Computed values

Formula	System	Method	Remark	Result
tetragonal P4mm BaTiO3(001) ferroelectric capacitor with Al(001) electrodes under short-circuit boundary conditions	17 cation planes thick, ending in BaO, fcc Al strained to fit the film, started as one domain, polarity named as it started, at the interface that the polarization points away from	r²SCAN+rVV10	not checked against measurements; the film split into two opposed domains, so its polarization and field are only means; an electrode reconstructed	areal density of contacts from the film's O to the electrode's Al 6.4 per nm²; shortest length of contacts from the film's O to the electrode's Al 1.78 Å; mean length of contacts from the film's O to the electrode's Al 1.78 Å; areal density of contacts from the film's Ba to the electrode's Al 31.8 per nm²; shortest length of contacts from the film's Ba to the electrode's Al 3.31 Å; mean length of contacts from the film's Ba to the electrode's Al 3.56 Å
short-circuited Ru(0001)/Hf0.5Zr0.5O2(111)/Ru(0001) capacitor with a polar Pca2_1 film	6 cation planes thick, ordered alloy, hcp Ru strained to fit the film, abrupt single-domain model, polarization counted from cubic fluorite, with Al in place of the metal of the electrode's first plane at its top interface, polarized toward the top interface, at the interface that the polarization points toward	r²SCAN+rVV10	not checked against measurements	areal density of contacts from the film's O to the electrode's Al 6.6 per nm²; shortest length of contacts from the film's O to the electrode's Al 1.81 Å; mean length of contacts from the film's O to the electrode's Al 1.86 Å; areal density of contacts from the film's Zr to the electrode's Al 11.0 per nm²; shortest length of contacts from the film's Zr to the electrode's Al 2.94 Å; mean length of contacts from the film's Zr to the electrode's Al 3.19 Å